Calculations on the NiAs-type SnCu(10-10) surface (10.7 Å slab) with r2SCAN meta-GGA (remark: doubtful) yield an electronic density of states near the Fermi level (within about 0.2 eV) of 0.394 states/eV per atom.

Calculations on the cubic Mo4GaS8(001) surface (14.5 Å slab) with AM05 yield an electronic density of states near the Fermi level (within about 0.2 eV) of 0.540 states/eV per atom and a highest spin moment of any atom of 0.003 Bohr magnetons.

Calculations on the hexagonal WC(11-20) surface (P-6m2) (7.3 Å slab) with DFT (PBE) yield an electronic density of states near the Fermi level (within about 0.2 eV) of 0.401 states/eV per atom.

With rev-vdW-DF2, we obtain for monoclinic TiO an electronic density of states near the Fermi level (within about 0.2 eV) of 0.390 states/eV per atom.

With WC, we obtain for the (100) surface of HfSiTe (P4/nmm) (7.3 Å film) (remark: doubtful) an electronic density of states near the Fermi level (within about 0.2 eV) of 0.393 states/eV per atom.

Calculations on the CuAl3(10-10) surface (P-3m1) (4.8 Å slab) with DFT (PBEsol) (remark: doubtful) yield an electronic density of states near the Fermi level (within about 0.2 eV) of 0.212 states/eV per atom.

Calculations on the ordered Hf0.5Ti0.5N(110) surface (P4/mmm) (6.6 Å slab) with DFT-LDA yield an electronic density of states near the Fermi level (within about 0.2 eV) of 0.400 states/eV per atom.

With DFT-LDA, we obtain for a 2D form of ordered AlSb0.5As0.5 (P4mm) (4-layer stack) an electronic density of states near the Fermi level (within about 0.2 eV) of 0.094 states/eV per atom.

Calculations on the Cu3Sn(0001) surface (P63/mmc) (8.6 Å slab) with DFT (PBEsol) yield an electronic density of states near the Fermi level (within about 0.2 eV) of 0.285 states/eV per atom.

With DFT (PBEsol), we obtain for a (110)-cut slab of WSi2 (thickness of about 11 Å, with substitution of the outermost W by Nb) an electronic density of states near the Fermi level (within about 0.2 eV) of 0.422 states/eV per atom.

Calculations on the (100) surface of W3Ge2Si4 (C2/m) (12.0 Å film) with DFT (PBE) yield an electronic density of states near the Fermi level (within about 0.2 eV) of 0.661 states/eV per atom.

With DFT (PBE), we obtain for the InAlNSb(11-20) surface (R3m) (5.9 Å slab) (remark: doubtful) an electronic density of states near the Fermi level (within about 0.2 eV) of 0.158 states/eV per atom.